Computed values

| Compound | Symmetry | Method | net magnetization [μB/atom] |
|---|---|---|---|
| NaClO3 | P213 | r²SCAN | 0.00 |
| wurtzite-stannite CZGS | - | r2SCANh | 0.00 |
| ordered GaTe0.5S0.5 | P3m1 | vdW-DF-cx | 0.00 |
| cesium bismuth selenide Cs3Bi7Se12 | Cm | r²SCAN | 0.00 |
| chalcopyrite cadmium silicon arsenide | - | r²SCAN | 0.00 |
| SrAs2O6 | P63/mcm | r2SCAN+rVV10 | 0.00 |
| intermetallic MgWIr2 | Fm-3m | r²SCAN | 0.45 |
| intermetallic BaPdIn3 | I4mm | r2SCAN+rVV10 | 0.00 |